Computed values

| compound | space group | system | method | remark | isotropic elastic dipole (positive for lattice expansion) [eV] |
|---|---|---|---|---|---|
| Mo | Im-3m | substitutional Au impurity | r²SCAN | the same calculation in PBEsol missed its lab check | 2.5 |